Computed values

Formula	Symmetry	Case	Theory	Remark	Result
bare ruthenium(0001)	-	trichloro(cyclopentadienyl)hafnium adsorbed on a full inhibitor layer of acetic acid (bound by AcOH → C2H3O2* + ½ H2; 7.6 per nm²), less one molecule per cell,, 1.57 nm² cell, gas at 10 Pa	transition-state theory on rev-vdW-DF2//r2SCAN+rVV10	not checked against measurements; with estimated vibrations	log10 of the fractional coverage of physisorbed or chemisorbed intact molecules in equilibrium with the gas at 250 °C, not counting reactions -11.5
gas-phase ion-pair formation e⁻ + SiMe(CF3) → SiMe⁺ + CF3⁻ + e⁻	-	-	B2GP-PLYP-D3(BJ)//ωB97X-D3(BJ)	not checked against measurements	Eth (thermochemical, 0 K) 8.34 eV
quartz (silica)	P3221	C-Cu pair (C_O–Cu_i), charge 0, spin 1/2, about C1 symmetry, nucleus: C with 2 Si at 1.76 Å and 1 Cu at 1.82 Å, part of the defect and with the most spin	HSE	-	smallest-magnitude principal value of the ¹³C hyperfine tensor 7.53 MHz; middle principal component of the carbon-13 HFC tensor (ordered by magnitude) 10.0 MHz; A(¹³C) principal value (largest in magnitude) 188 MHz; core contribution to A_iso(¹³C) -68.2 MHz
the gas-phase dissociative electron attachment e⁻ + SiMe3(CH2tBu) → SiMe3⁻ + CH2tBu	-	-	PBE0-D3(BJ)//ωB97X-D3(BJ)	not checked against measurements	Eth (thermochemical, 0 K) 2.87 eV
amorphous In-Ga-Zn oxide (In:Ga:Zn = 1:3:2)	-	O atom (bonded to 2 Ga and 1 Zn at 1.90 to 1.98 Å), defect-free, quenched sample 1	r2SCAN with semicore states	such values missed their lab check; a learned potential made the glass	¹⁷O quadrupole coupling constant (C_Q) 4.65 MHz
substrate-free ZrO2 film with a thickness of 6 cation layers, cut parallel to the (001) plane of the polar Pca21 crystal	-	polar axis c, 1×2 cell, with 3 × (OH⁻ added on the positive face and H⁺ added on the negative face) per 53 Å² cell	r2SCAN+rVV10	not checked against measurements	relative change in interlayer spacing from the bulk value for cation layers 1 and 2 (layer 1 at the positive face of the polarisation) 0.1 %; relative change in interlayer spacing from the bulk value for cation layers 2 and 3 (layer 1 at the positive face of the polarisation) 0.2 %; relative change in interlayer spacing from the bulk value for cation layers 3 and 4 (layer 1 at the positive face of the polarisation) 0.0 %; relative change in interlayer spacing from the bulk value for cation layers 4 and 5 (layer 1 at the positive face of the polarisation) 0.4 %; relative change in interlayer spacing from the bulk value for cation layers 5 and 6 (layer 1 at the positive face of the polarisation) 0.1 %
SiMe3(NMe2) adsorbed on hydroxylated monoclinic HfO2(-111), with 2.3 terminal OH and 2.3 bridging OH per nm²	-	coverage 0.76 per nm², intact	ωB97M-V//r2SCAN+rVV10	not checked against measurements	adsorption energy, defined as E(adsorbate/surface) − E(surface) − E(free adsorbate) -1.33 eV
Y-doped tetragonal (P42/nmc) Hf0.5Zr0.5O2 with Y on 6.25% of cation sites and compensating vacancies on 1.56% of O sites	-	clamped to the polar phase's (001) plane at +3% biaxial strain, in its own lowest orientation, one quasi-random Hf15Zr15Y2O63 cell	r2SCAN+rVV10	the tetragonal cell is distorted, and is tetragonal only on average	V/N_cation 35.64 Å^3; in-plane film stress, averaged over the two in-plane directions (tensile > 0) 6.2 GPa
6-atom Mo cluster on TiN(111), with a full layer of O in the places of the next N, and H on one O in three	-	lowest form found, unreacted with the surface	RPBE	the same calculation in r2SCAN+rVV10 missed its lab check; rests on an intact structure that is metastable against reacting with the surface; an idealized termination	average adatom–adatom binding energy per atom of the cluster, isolated-adatom reference (positive = attractive) 2.16 eV; reaction energy for cluster(N) → cluster(N−1) + isolated adatom, all adsorbed 3.47 eV; excess energy per atom relative to the bulk metal 2.34 eV; cluster binding energy per atom with respect to atoms in vacuum (> 0 if bound) 3.31 eV; energy required to break up into separate 4- and 2-atom clusters on the surface 4.42 eV; energy required to break up into separate 3- and 3-atom clusters on the surface 4.84 eV
gas-phase electron-impact dissociative ionization AsH2(NCO) + e⁻ → H⁺ + AsH(NCO) + 2e⁻	-	-	PBE0-D3(BJ)//ωB97X-D3(BJ)	not checked against measurements	Eth (thermochemical, 0 K) 16.46 eV
gaseous InCl2(NEt2)⁺	-	doublet, cation of: dichloro(diethylamido)indium	ωB97X-D3(BJ)	the ion is at best metastable	zero-point energy EZP 3.805 eV
low-density amorphous structure of InGaZnO4 at 5.53 grams per cubic centimetre	-	O atom (bonded to 2 Ga at 1.79 to 1.80 Å), defect-free, quenched sample 3	r2SCAN with semicore states	such values missed their lab check; a learned potential made the glass	¹⁷O quadrupole coupling constant (C_Q) -6.29 MHz